r²SCAN on r²SCAN+rVV10 geometries run on a free-standing (101) film of 4 cation layers cut from anatase (I41/amd) TiO2, 2×1 cell, with 2 × (O replaced by 2 F) on each face per 39 Å² cell (remark: not checked against measurements; these methods wrongly put other TiO2 phases below rutile) finished: energy relative to the bulk rutile (P42/mnm) phase and free HF and H2O at 0 K = -221.9 meV per cation, relative energy of the corresponding bulk phase (bulk rutile, P42/mnm, taken as zero) = -42.5 meV per cation